Calculated properties

A nitrogen–aluminum defect pair (N$_{O}$–Al$_{Y}$) in cubic Y$_{2}$O$_{3}$ (charge +3, C1 symmetry, local vibrational mode: the 2nd highest of 6) was studied in HSE06 at r2SCAN's lattice (remark: its lab check passed, but had no case like this), where its harmonic wavenumber ν̃ equals 759 cm⁻¹. zinc on the hafnium site near the interface of a-HfO$_{2}$ on a-InGaZn$_{4}$O$_{7}$ (a-HfO$_{2}$ side, 1.1 Å from interface 2, site with 6 O nearest neighbors) was studied in HSE06 hybrid DFT (remark: one site in one model; this method missed its lab check), where its isotropic O-17 hyperfine coupling constant of the atom with the largest spin density, charge state -1 equals -61.2 MHz. Within r2SCAN-D4/SMD//B3LYP-D4, the aqueous reaction of HF with Si(OH)$_{3}$–NHSiH$_{3}$ (a molecular model of silicon nitride) to cleave the Si–N linkage (A-type (associative) path, +1 explicit H2O, 1 M etchant) (remark: this method missed its lab check; ωB97M-V's Si-N barriers are far below those from measured etch rates) is found to have an activation free energy at 25 °C (largest rise from the reactants or any earlier minimum) of 55.7 kJ mol⁻¹ and a log₁₀(k$_{TST}$/s⁻¹) per bond (25 °C, [etchant] = 1 M) of 3.0. Within r2SCAN+rVV10, a substrate-free HfO$_{2}$ film with a thickness of 6 cation layers, cut parallel to the (100) plane of the polar Pca21 crystal (Ps ∥ c, clean 1×2 surface supercell, 1 Ba_Hf and 1 V_O per 51 Å² cell, placed in the central layers) (remark: not checked against measurements) is found to have a ΔE$_{sol}$ per Ba, B1 BaO → m-HfO$_{2}$ of 1.759 eV per Ba and an absolute change on doping in the vacuum-level difference between the two faces of 0.94 eV. the gas-phase transfer of the ethyl ligand from CpRu(CO)2Et to SiH(CH$_{3}$)$_{3}$, yielding CpRu(CO)2H and Si(CH$_{2}$CH$_{3}$)(CH$_{3}$)$_{3}$ was studied in transition-state theory with Eckart tunneling on ωB97M-V//ωB97X-D3(BJ) (remark: not checked against measurements; part of the path wasn't followed, so the barrier may be higher), where its log₁₀ of the second-order rate constant (cm³ molecule⁻¹ s⁻¹) in the infinite-pressure limit at 100 °C equals -42.4, its log₁₀ of the second-order rate constant (cm³ molecule⁻¹ s⁻¹) in the infinite-pressure limit at 200 °C equals -36.8, its log₁₀ of the second-order rate constant (cm³ molecule⁻¹ s⁻¹) in the infinite-pressure limit at 300 °C equals -33.1 and its log₁₀ of the second-order rate constant (cm³ molecule⁻¹ s⁻¹) in the infinite-pressure limit at 400 °C equals -30.4. gaseous GaMe2(OCH2CF3) (name: dimethyl(2,2,2-trifluoroethoxo)gallium) was studied in G0W0@ωB97X-D3(BJ)//ωB97X-D3(BJ) (remark: not checked against measurements), where its ionization energy of occupied level 8, counted from the highest, degenerate levels grouped equals 15.1 eV, its ionization energy of occupied level 9, counted from the highest, degenerate levels grouped equals 15.2 eV, its ionization energy of occupied level 10, counted from the highest, degenerate levels grouped equals 15.5 eV, its ionization energy of occupied level 11, counted from the highest, degenerate levels grouped equals 15.9 eV, its ionization energy of occupied level 12, counted from the highest, degenerate levels grouped equals 16.6 eV and its ionization energy of occupied level 13, counted from the highest, degenerate levels grouped equals 16.8 eV. adsorbed CCCH(O)O on Ir(100) was studied in optB88-vdW//rev-vdW-DF2 (remark: the same calculation in rev-vdW-DF2 missed its lab check), where its formation energy w.r.t. CH$_{4}$(g) + H$_{2}$O(g) + H$_{2}$(g) equals 4.77 eV. Within ωB97M-V//r2SCAN+rVV10, trisilylamine adsorbed on β-Si3N4(0001) with 6.0 OH and 6.0 NH per nm² (molecular adsorption, coverage 0.67 nm⁻²) (remark: not checked against measurements; the surface is metastable, as it has a lower form) is found to have an E$_{ads}$ (negative for stable adsorption) of -0.66 eV.